{"formula": "wurtzite GaN", "sg": "P63mc", "case": "Mn on Ga's site next to Zn on Ga's site, charge +1, spin 1, about Cs symmetry, nucleus: Mn with 4 N at 1.75 to 1.83 Å, part of the defect and with the most spin", "xc": "PBEsol on HSE06 geometries", "remark": "not checked against measurements", "nuclear quadrupole coupling constant of ⁵⁵Mn [MHz]": 7.33}
{"formula": "zinc-blende Si0.5Ge0.5", "case": "Mn at the Si position, an ordered alloy, charge -2, spin 5/2, about Td symmetry, nucleus: Mn with 4 Ge at 2.46 Å, part of the defect and with the most spin", "xc": "HSE", "remark": "not checked against measurements", "nuclear quadrupole coupling constant of ⁵⁵Mn [MHz]": 0.00}
{"formula": "diamond-cubic Ge", "sg": "Fd-3m", "case": "interstitial Mn, at the measured lattice, charge +1, spin 2, about C3v symmetry, nucleus: Mn with 10 Ge at 2.46 to 2.89 Å, part of the defect and with the most spin", "xc": "PBEsol on HSE06 geometries", "remark": "not checked against measurements", "nuclear quadrupole coupling constant of ⁵⁵Mn [MHz]": -33.6}